Calculated properties

[r2SCAN+D3(BJ)-ATM] HfZrSn2O8 (space group Immm): calculated electronic band gap = 2.98 eV
[HSE06 hybrid DFT] Ti2Ru3Al (space group P4/mmm): calculated electronic band gap = 0.00 eV